Computed values

Calculations on ordered Y2Se0.5Te2.5 (C2/m, #12) with PBEsol yield a mean bond length between the Se site and its 6 nearest neighbours of 2.994 Å.

Calculations on BaLa2Nb2O9 (I4/mmm) with r²SCAN yield a computed Eg^dir of 2.084 eV.

Calculations on Mo3 Ta1 W1 (Cm, #8) ((001) in-plane biaxial strain of -3.6%) with MACE-MPA-0 (machine-learned potential) yield a cell volume per atom of 16 Å³ per atom.

With r²SCAN, we obtain for Al1 Bi1 H1 K1 (P3m1, #156) a Debye temperature from elastic constants of 218.7 K.

Calculations on Se2 Te4 Ti3 (P-6m2, #187) with v2-sregTM yield a computed band-gap energy of 0.0 eV.

Calculations on Br1 Co1 Te1 (P3m1, #156) with DD-RSH-CAM yield a computed Eg^dir of 2.548 eV.

Calculations on Bi3 S3 Sb1 (P21/m, #11) (+2% equibiaxial strain in (100), other strain components zero) with PET-MAD-S 1.6 (machine-learned potential) yield an E_strain of 3.171 meV/atom and a mean biaxial stress (tension positive) of 0.774 GPa.

Calculations on S8 Sn3 Ti1 (P3m1, #156) (under uniaxial strain of -2% in the [1-100] direction) with rev-vdW-DF2 yield an E_strain of 3.372 meV/atom and a tension-positive uniaxial stress of -2.407 GPa.